the 1H-CaAlSi (11-20) surface (P-6m2) (6.3 Å thick) was studied in DFT (PBE), where its surface energy equals 1.00 J/m2.
the Fe$_{2}$Ni (10-11) surface (P-3m1) (5.9 Å thick) was studied in MACE-MPA-0 (machine-learned potential), where its surface energy equals 2.29 J/m2.
Substitutional Al on the Si site (site 4 of 6) in Sn$_{2}$Ge$_{3}$Si$_{3}$ (P1) (site fraction 1/12) was studied in DFT (PBE), where its density of states within about 0.4 eV of the Fermi level equals 0.117 states/eV per atom.
the CuPt-ordered InGaAs$_{2}$ (11-20) surface (R3m) (4.2 Å thick) was studied in DFT (PBE), where its mean distance to the nearest neighbour equals 2.486 Å, its distance between the film's outermost nuclei equals 2.825 Å and its shortest distance between two atoms equals 2.429 Å.
Within PBE+D3(BJ), the (110) surface of zinc-blende GaAs (F-43m) (16.1 Å film) (remark: doubtful: it includes the strain energy of another functional's geometry) is found to have a surface energy of 0.83 J/m2. As measured, it has a surface energy of 0.87 J/m² ((110) face, fracture energy, fracture experiments).
CsTiICl$_{2}$ (P4/mmm) was studied in DFT (PBEsol), where its volume equals 29.2 Å³/atom.
Within DFT-LDA, In$_{3}$Ga$_{2}$P$_{5}$ (Imm2) is found to have a volume of 22.7 Å³/atom.
Within SevenNet-0 (machine-learned potential), a neutral Bi vacancy in BiInH6 (P4/mmm) (32-atom cell, from the pure elements) is found to have a formation energy of -0.42 eV.
the MgZn$_{2}$S$_{3}$ (11-20) surface (P3m1) (3.9 Å thick) was studied in DFT (PBEsol), where its surface energy equals 0.44 J/m2.
A (100) film of WMoSi4 (about 8 Å thick ({001} on the underlying tetragonal axes), with Ge for the outermost Si) was studied in DFT (PBE), where its mean distance to the nearest neighbour equals 2.625 Å, its height between the outermost atoms equals 6.783 Å and its distance from a replaced site to the nearest atom of the rest of the film equals 2.705 Å.
Ge substituting for Sn in SnSi4C5 (R3m) (1 in 4) was studied in HSEsol, where its calculated widest gap near the Fermi level equals 2.022 eV and its calculated gap between filled and empty levels equals 2.022 eV.
A nanosheet of Sn$_{2}$SSe was studied in DFT-LDA, where its electron affinity equals 3.56 eV.
MnFe$_{3}$ (Pm-3m) was studied in DFT-LDA (remark: doubtful), where its bulk modulus equals 343 GPa.
LaYAg$_{2}$W$_{4}$O$_{16}$ (C2) was studied in DFT (PBE) (remark: doubtful: it includes the strain energy of another functional's geometry), where its energy of mixing from LaAgW2O8 and YAgW2O8 in the C2/m structure equals 5.072 meV/atom.
Within HSE06@PBE, SnSiO$_{4}$ (Cmmm) is found to have a calculated band gap of 4.03 eV.
Within DFT (PBEsol), the CuAuTe (0 1 0) surface (Cmcm) (17.7 Å thick) is found to have a mean distance to the nearest neighbour of 2.558 Å, a distance between the film's outermost nuclei of 16.90 Å and a shortest distance between two atoms of 2.477 Å.
Within r2SCAN meta-GGA, neutral Bi on the Si site in Ca$_{6}$BiSiN$_{2}$ (Fm-3m) (40-atom supercell, referenced to the pure elements) is found to have a formation energy of -2.51 eV.
Substitutional W on the Ta site in TaPbSe$_{2}$ (P-6m2) (x_W = 11.1%) was studied in r2SCAN meta-GGA (remark: doubtful), where its density of states within about 0.4 eV of the Fermi level equals 0.306 states/eV per atom.
Within PBE+D3(BJ), a neutral vacancy on the Mo sublattice in WMoS$_{4}$ (P-6m2) (24-atom simulation cell) is found to have a mean outward shift of the defect site's first shell of neighbours of -0.016 Å and a largest shift of a host atom of 0.028 Å.
Within DFT (PBE), neutral Al on the Ga site in GaAl$_{2}$N$_{3}$ (Cmc2$_{1}$) (24-atom supercell, referenced to the pure elements) is found to have a formation energy of -1.91 eV.
Within DFT (PBE), Li$_{4}$Zn$_{4}$As$_{3}$P (P-43m) (remark: doubtful) is found to have a mean electronic relative permittivity of 11.89 and a long-wavelength refractive index (mean over directions) of 3.448.
Within DFT (PBE), substitutional Cu on the Mg site in Mg$_{2}$CdZnO$_{4}$ (P4/mmm) (site fraction 1/8) is found to have a lattice constant a of 4.448 Å, a lattice constant c of 4.474 Å, a mean distance from the doped site to its 6 nearest neighbours of 2.296 Å and a change in volume per atom of 0.089 %.
Within DFT (PBEsol), a slab model of the (11-20) surface of HfNbC$_{2}$ (≈8-Å-thick layer, film plane {110} in the underlying cubic frame, outermost Nb exchanged for W) is found to have a work function of 3.91 eV.
Within DFT (PBEsol), the Cs$_{4}$PdNiSb$_{4}$ (0 1 0) surface (C2/m) (15.1 Å thick) (remark: doubtful: the cells may differ in a second way, such as a distortion that only some of them made, so their differences needn't come from the stated change) is found to have an ionization energy of 2.69 eV.
Within PW91, calcite (CaCO$_{3}$) is found to have a calculated widest gap near the Fermi level of 5.105 eV and a calculated gap between filled and empty levels of 5.105 eV.
Al$_{2}$Ga$_{2}$Sb$_{3}$Bi (Pmm2) was studied in r2SCAN meta-GGA, where its calculated band gap equals 0.37 eV.
the H$_{4}$NF (10-10) surface (P6$_{3}$mc) (7.5 Å thick) was studied in MACE-MPA-0 (machine-learned potential), where its surface energy equals 0.29 J/m2.
Within PET-OMAD-S (machine-learned potential), Hg$_{2}$Zn$_{3}$S$_{4}$Se (R3m) is found to have a volume of 22.1 Å³/atom.
A neutral N vacancy (next to 6 W) in W2MoN3 (P-6m2) (24-atom cell, from the pure elements) was studied in DFT (PBEsol), where its formation energy equals 0.56 eV.
the Ge$_{2}$SiC (1 0 0) surface (Pmn2$_{1}$) (9.3 Å thick) was studied in r²SCAN+SOC, where its density of states within about 0.2 eV of the Fermi level equals 0.250 states/eV per atom.
the GaAl$_{2}$P$_{2}$As (1 0 0) surface (Imm2) (11.7 Å thick) was studied in HSE06@PBE, where its ionization energy equals 5.90 eV.
Within PBE+D3(BJ), a nanosheet of InGaSe$_{3}$ (R3m) (2 monolayers) (remark: doubtful) is found to have a work function of 6.14 eV.